| formula | space group | system | functional | remark | work function [eV] |
|---|---|---|---|---|---|
| CoPt5Cu4 | P4/mmm | (101) surface, 10.8 Å film | DFT-PBEsol | doubtful: the cells may differ in a second way, such as a distortion that only some of them made, so their differences needn't come from the stated change | 5.14 |